First-principles data

Ti in solid solution in tetragonal niobium trialuminide (NbAl3) (I4/mmm) (rich limits set by the pure elements or spontaneous vacancies, ignoring other compounds) was studied in optB86b-vdW on r2SCAN geometries (remark: the same calculation in r2SCAN missed its lab check; this route is in doubt), where its equilibrium activation energy for diffusion by the Al vacancy mechanism, relative to its most stable site (Nb-rich limit) equals 2.64 eV and its equilibrium activation energy for diffusion by the Al vacancy mechanism, relative to its most stable site (Al-rich limit) equals 5.26 eV.